| Formula | Case | Functional | Remark | Result |
|---|---|---|---|---|
| methylated amorphous SiO2 (a model of SiOCH), with 2.8 Si-CH3 and 1.4 OH per nm² | reaction Ru(dmbd)(CO)3 → Ru(dmbd)(CO)2* + CO (Ru(dmbd)(CO)3 = tricarbonyl(2,3-dimethylbutadiene)ruthenium) at a full inhibitor layer of acetic acid (bound by AcOH + OH* → C2H3O2* + H2O; 0.7 per nm²), 1.45 nm² cell | optB88-vdW//r2SCAN+rVV10 | not checked against measurements; an unconfirmed saddle; one patch of a glass that a learned potential made; the slab may have a lower form | transition-state energy (relative to the separated reactants) 0.80 eV; activation barrier (from the adsorbed state) 1.63 eV; shift of the transition-state energy by the inhibitor (inhibited less uninhibited surface, each at its best site) 0.11 eV |
| pristine Ru(0001) | reaction Hf(NEtMe)4 → Hf(NEtMe)3* + NEtMe* (Hf(NEtMe)4 = tetrakis(ethylmethylamido)hafnium) at a full inhibitor layer of ethanol (bound by EtOH → C2H5O* + ½ H2; 5.7 per nm²), 1.57 nm² cell | r2SCAN+rVV10 | not checked against measurements; an unconfirmed saddle; the inhibitors move aside, over an unknown barrier | transition-state energy (relative to the separated reactants) 1.49 eV; activation barrier (from the adsorbed state) 2.20 eV; shift of the transition-state energy by the inhibitor (inhibited less uninhibited surface, each at its best site) 4.58 eV |
| a-Si₃N₄ with 4.3 NH₂/nm² and 4.3 NH/nm² | reaction N-H* + MoO2(acac)2 → N-MoO2(acac)* + Hacac (MoO2(acac)2 = bis(acetylacetonato)dioxomolybdenum) at a full inhibitor layer of acetylacetone (enol) (bound by Hacac + NH2* → C5H7O2* + NH3; 3.4 per nm²), 1.16 nm² cell | HSE06-D3(BJ)//r2SCAN+rVV10 | not checked against measurements; from a constrained structure, not a true saddle; its edge-sharing tetrahedra may be unusually reactive; one patch of a glass that a learned potential made; the slab has a lower form | transition-state energy (relative to the separated reactants) 3.89 eV; shift of the transition-state energy by the inhibitor (inhibited less uninhibited surface, each at its best site) 4.59 eV |
| a-Al₂O₃ with an OH site density of 7.2 sites/nm² | reaction [C2H3O2]* + Mo(MeCp)(CO)2(NO) → [C2H3O2]Mo(MeCp)(CO)(NO)* + CO (Mo(MeCp)(CO)2(NO) = dicarbonyl(methylcyclopentadienyl)(nitrosyl)molybdenum) at a full inhibitor layer of acetic acid (bound by AcOH + OH* → C2H3O2* + H2O; 5.4 per nm²), less one molecule per cell,, 1.11 nm² cell | rev-vdW-DF2//r2SCAN+rVV10 | not checked against measurements; an unconfirmed saddle; one patch of a glass that a learned potential made; the reference layer relaxed to a lower form; the slab has a lower form | transition-state energy (relative to the separated reactants) 1.11 eV; activation barrier (from the adsorbed state) 1.88 eV |
| pristine W(110) | reaction [C2H5S]* + Hf(NMe2)4 → NMe2* + [C2H5S]Hf(NMe2)3 (Hf(NMe2)4 = tetrakis(dimethylamido)hafnium) at a full inhibitor layer of diethyl sulfide (bound by Et2S → C2H5S* + C2H5*; 2.7 per nm²), less one molecule per cell,, 1.48 nm² cell | r2SCAN+rVV10 | not checked against measurements; from a constrained structure, not a true saddle; the products lie above the transition state | transition-state energy (relative to the separated reactants) 0.40 eV |
| a-HfO₂ with an OH site density of 6.7 sites/nm² | reaction [C4H10O3Si]H* + HfCp(NMe2)3 → [C4H10O3Si]Hf(C5H5)(NMe2)2* + HNMe2 (HfCp(NMe2)3 = (cyclopentadienyl)tris(dimethylamido)hafnium) at a full inhibitor layer of butyltrihydroxysilane (bound by Si(nBu)(OH)3 + OH* → SiC4H11O3* + H2O; 4.2 per nm²), 1.19 nm² cell | optB88-vdW//r2SCAN+rVV10 | not checked against measurements; from a constrained structure, not a true saddle; one patch of a glass that a learned potential made; the reference layer relaxed to a lower form | transition-state energy (relative to the separated reactants) -0.47 eV; activation barrier (from the adsorbed state) 0.63 eV |